When an ordered monolayer of the alkene C4H8 (Si-H* + R-CH=CH2 → Si-CH2CH2R*, R = ethyl) on H-passivated Si(111) surface with one H per top-layer Si (surface density 3.91 molecules per nm², 2 in each cell) is calculated with r2SCAN+rVV10 on rev-vdW-DF2 geometries (remark: this kind of calculation missed its lab check; such changes were mostly too negative), the change in work function on coating (the step in the vacuum level, with no band bending) is -0.73 eV. When the transformation of H₂O plus GeH(GeH₃)₂(SiH₃) into GeH(OH)(GeH₃)₂ plus SiH₄ under aqueous conditions (undissociated solutes at 1 mol L⁻¹ in pure water, no explicit solvent molecules) is calculated with r2SCAN-D4/SMD//B3LYP-D4 (remark: checked against only a few measurements), the Gibbs energy of reaction at 25 °C is 4.3 kJ/mol. We ran r2SCAN molecular dynamics on a recoiling O atom in Al2O3 (corundum structure, bonded to 4 Al, 190-atom cell at 0 K, kicked about 3° off the line of one of its bonds, away from that neighbour, 45° from pointing at a bonded neighbour, 60° from the c axis, on a line that passes 1.0 Å from the O atom 4.5 Å ahead, one trajectory after a recoil of 35.7 eV) and found that its kinetic energy of the struck atom (at 314.44 fs) is 0.02 eV. When the ALD surface step TiI* + H* → Ti* + HI* on the N/Ti-terminated TiN(100) slab is calculated with rev-vdW-DF2 (remark: this method puts whole depositions too far uphill), the reaction energy (each species adsorbed separately) is 2.12 eV. When the gas-phase dissociative electron attachment e⁻ + InMe3(OH2) → InMe2(OH2)⁻ (as loosely held pieces) + CH3 is calculated with ωB97M-V//ωB97X-D3(BJ) (remark: not checked against measurements), the thermochemical threshold energy at 0 K is 1.49 eV. When gaseous Mn(O2CH)2⁻ (septet, anion of: bis(formato)manganese) is calculated with ωB97M-V//ωB97X-D3(BJ) (remark: a ground state's spin is unsure), the electronic energy of the quintet relative to the septet is -0.17 eV. When an H atom (of a hydroxyl; nearest O at 0.975 and 1.85 Å; its O has Zn at 2.10 Å (which has 5 O), In at 2.30 Å (5 O), In at 2.47 Å (6 O), In at 2.58 Å (6 O)) at interstitial H (charge -1; as a hydroxyl; nearest metals Zn at 2.3 Å, Ga at 2.5 Å, In at 2.7 Å, In at 2.7 Å and In at 2.7 Å) in amorphous InGaZnO_x (In/Ga/Zn molar ratio 3/2/1) is calculated with HSE06 on r2SCAN geometries (remark: such values missed their lab check, which had only other elements; a learned potential made the glass; it may ionize in a larger cell; metals trap two of the electrons, and in HSE06 such forms are almost never as stable as charge +1; includes a lasting rearrangement of the glass), the quadrupole coupling C_Q of ²H is 0.260 MHz and the field-gradient asymmetry η is 0.05. When the O vacancy in β-Ga₂O₃ (space group C2/m, no. 12) (fourfold-coordinated O site, neutral, defect concentration 1×10²⁰ cm⁻³, T = 300 K, RTA) is calculated with PBEsol (partly with r2SCAN force constants) + T-matrix and Boltzmann transport (remark: the same calculation in r2SCAN missed its lab check; a lower structure may have been missed; this charge state may not be the stable one), the phonon frequency (below which 50% of the heat is carried) is 2.0 THz and the phonon mean free path (below which 50% of the heat is carried) is 72 nm. We ran PBEsol ΔSCF on r2SCAN+rVV10 geometries on a surface Ga atom (bonded to 3 O, and to O of the adsorbate; 1.2 Å below the adsorbate-free surface's top heavy atom) beside intact adsorbed AlMe2(OiPr) on amorphous InGaZnO₄ bearing 6.9 OH groups per square nanometer (adsorbed at an areal density of 0.86/nm²) (remark: its lab check passed, but had no case like this; one small patch, and a learned potential made the glass; the surface is metastable, as it has a lower form; a bond of the surface opens) and found that its core-level Ga 2p3/2 binding-energy shift (relative to the substrate's own line) is 0.60 eV. We ran RPBE//rev-vdW-DF2 on adsorbed CHOH on Ir(111) (remark: the same calculation in rev-vdW-DF2 missed its lab check) and found that its formation energy (against CH4(g), H2O(g) and H2(g)) is 1.55 eV. When decomposition of adsorbed CNH₂ to adsorbed NH₂ and adsorbed atomic carbon on Al/Ni-terminated NiAl(110) is calculated with RPBE//rev-vdW-DF2 (remark: not checked against measurements), the reaction energy (each species adsorbed separately) is -0.08 eV. We ran r2SCAN on r2SCAN+rVV10 geometries on reacted BuSH (split into C4H9S (on Ru) and H (on Ru)) on pristine ruthenium (0001) substrate (adsorbed at an areal density of 0.99/nm²) (remark: other products may be lower) and found that its work function with the adsorbate is 3.99 eV. We ran r2SCAN+rVV10//rev-vdW-DF2 on the reaction cyclo[CCHCHCHCHCHCHCH]* → CHCHCHCHCCHCHCH* on Al-terminated θ-CuAl2(001) (remark: the same calculation in rev-vdW-DF2 missed its lab check; the surface itself rearranges) and found that its activation barrier from the adsorbed reactant is 1.24 eV. We ran PBEsol on B2 TlMg (space group Pm3̄m, no. 221) (r2SCAN lattice parameters and atomic positions) and found that its ballistic conductance per area (across the (001) plane) is 0.787 ×10¹⁵ S/m², its ballistic conductance per area (across the (110) plane) is 0.867 ×10¹⁵ S/m² and its ballistic conductance per area (across the (111) plane) is 0.909 ×10¹⁵ S/m². We ran LC-ωPBE-D3(BJ)/SMD//B3LYP-D4 on Si–N bond cleavage in Si(OH)₃-N(CH₃)₂ (a cluster model of SiCN) by OH⁻ in aqueous solution (extra explicit waters: 3, etchant: 1 M, mechanism: associative) (remark: this method missed its lab check; the change with temperature is unreliable; ωB97M-V's Si-N barriers are far below those from measured etch rates) and found that its log10 of the Eyring rate per bond in s⁻¹ (80 °C, 1 mol/L of etchant) is 4.1. When a two-atom system of uncharged Ti and Ir in free space (spin-polarized (unrestricted), lowest state found) is calculated with scalar-relativistic r2SCAN, the net number of unpaired spins (0.7 Å apart) is 1, the net number of unpaired spins (0.8 Å apart) is 1, the net number of unpaired spins (0.9 Å apart) is 1, the net number of unpaired spins (1 Å apart) is 1, the net number of unpaired spins (1.1 Å apart) is 1 and the net number of unpaired spins (1.2 Å apart) is 1.